Simulation summary

| Crystal | Theory | d(C-I) to the leaving ligand in the reactant [Å] | Total bond order to the leaving ligand (Wiberg-Mayer analysis) | Relaxed bond force constant k$_{relaxed}$ for the bond that dissociates [N/m] | Bader charge of the leaving ligand in the reactant [e] | D$_e$ (frozen fragment geometries) [kJ/mol] |
|---|---|---|---|---|---|---|
| gas-phase reaction CI2 → CI + I | PBE0-D3(BJ) | 2.073 | 1.37 | 206 | 0.18 | 243 |
| gas-phase reaction CI3 → CI2 + I | PBE0-D3(BJ) | 2.058 | 1.11 | 228 | 0.22 | 236 |